Calculated properties

Q: What does DFT (LDA) give for BaCo2Ge in P63/mmc (at 1.5 GPa) (remark: doubtful)?
A: The magnetocrystalline anisotropy energy (positive for an easy axis) is -0.049 meV per atom, the magnetocrystalline anisotropy energy per unit volume (positive values favor an easy axis) is -0.412 MJ/m³ and the orbital magnetic moment μL of the most magnetic species is 0.020 μ_B.

Q: What does DFT (r2SCAN) give for AgPtF6 in No. 148?
A: The formation energy per atom is -1.45 eV per atom.

Task: estimate the vdW-DF2 result for C2H3N in No. 14.
Answer: conduction-band effective mass 2.53 mₑ

Q: What does DFT (r2SCAN) give for Zn3HgPb3S7 in No. 160?
A: The hole eff. mass (directional harmonic avg.) is 0.465 mₑ.

Task: estimate the hybrid DFT (HSE06) result for LiNbO3-type MgTiO3 in R3c (-2% biaxial strain in the (0001) plane).
Answer: εzz (z normal to the (0001) plane) 1.414 %

Q: What does DFT (r2SCAN) give for In3Ir4Fe in No. 123 (ε_biax = +2.4% in the (001) plane)?
A: The cell volume per atom is 16.1 Å³/atom.

Q: What does DFT (PBEsol) give for Ga4CoIrSc2 in No. 38?
A: The formation energy per atom is -0.65 eV per atom.

Q: What does PET-MAD-S 1.6 (machine-learned potential) give for Sn4WC5 in No. 156?
A: The formation energy per atom is 0.76 eV per atom.

Task: estimate the DFT (LDA) result for In2CaO4 in No. 166.
Answer: calculated VBM–CBM gap 0.67 eV
Experimentally, In2CaO4 (Pnma) has a band gap of 3.2 eV (powder, approximate, RuO2-loaded photocatalyst).

Task: estimate the DFT (PBEsol) result for InCuRbF6 in No. 162.
Answer: formation energy per atom -2.14 eV per atom

Q: What does vdW-DF2 give for C10H10Br2CdN6O2 in No. 2 (remark: doubtful)?
A: The hole eff. mass (directional harmonic avg.) is 1.211 mₑ.

Task: estimate the DFT (r2SCAN) result for SnGeSc4Te8 in R3m.
Answer: hole eff. mass (directional harmonic avg.) 0.662 mₑ

Task: estimate the PBEsol+SOC result for In2Co2Pd3 in No. 12 (ε_biax = -3% in the (100) plane).
Answer: maximum spin magnetic moment on a single atom 1.460 μ_B and largest magnitude of the atomic orbital moment μL 0.083 μ_B

Task: estimate the r2SCAN+D3(BJ) result for InSbSSe2 in No. 156 (ε_[11-20] = -1%, uniaxial).
Answer: hole eff. mass (directional harmonic avg.) 0.518 mₑ, median of the optical transition energies 3.461 eV, elastic strain energy 0.438 meV per atom and σ_uniaxial (tensile > 0) -0.518 GPa

Task: estimate the optB88-vdW result for Bi2ScSe4 in No. 166.
Answer: cell volume per atom 27.7 Å³/atom

Q: What does DFT (r2SCAN) give for MgPb4Se2Te3 in No. 107?
A: The cell volume per atom is 31.3 Å³/atom.

Q: What does SevenNet-l3i5 (machine-learned potential) give for In2CoCa in No. 63?
A: The bulk modulus B is 55 GPa.

Task: estimate the HSEsol result for Ga4Ni5Mn in No. 123.
Answer: DOS within ~0.2 eV of EF 0.278 states/eV per atom, spin polarisation in the vicinity of the Fermi level -1.54 % and maximum spin magnetic moment on a single atom 4.091 μ_B

Q: What does DFT (PBEsol) give for Cu4Ni3Rh in No. 139 (pressure: 15 GPa)?
A: The magnetic moment per atom is 0.13 μB/atom.

Task: estimate the revTPSS result for In2CuAg2Pt in No. 156 (remark: doubtful: it includes the strain energy of another functional's geometry).
Answer: formation energy per atom -0.12 eV per atom

Q: What does hybrid DFT (HSE06) give for PdPt2Ni8 in C2/m?
A: The calculated VBM–CBM gap is 0.00 eV.

Q: What does hybrid DFT (HSE06) give for Al2Ga2Te5Se in No. 1?
A: The cell parameter a is 7.109 Å, the length of lattice vector b is 7.247 Å, the lattice constant c is 7.253 Å, the D_calc is 4.888 g/cm3 and the average nearest-neighbour interatomic distance is 2.550 Å.

Task: estimate the hybrid DFT (HSE06) result for Pb4SnS2Te3 in No. 107 (ε_biax = -1.6% in the (001) plane).
Answer: calculated minimum direct band gap 0.210 eV, elastic strain energy 5.791 meV per atom and mean biaxial stress (tension positive) -2.131 GPa

Task: estimate the hybrid DFT (HSE06) result for Na3Cs3As2 in No. 156.
Answer: calculated VBM–CBM gap 0.20 eV